First-principles data

Compound & Case & Method & Remark & ⁷¹Ga QCC (C_Q) [MHz] & Quadrupole asymmetry parameter η \\
\hline
InGaZnO4 in the amorphous phase & Ga atom (bonded to 4 O at 1.83 to 1.86 Å) (the higher in coupling of 2 such), defect-free quenched configuration #8 & DFT-r2SCAN & such values missed their lab check; a learned potential made the glass & 14.7 & 0.20 \\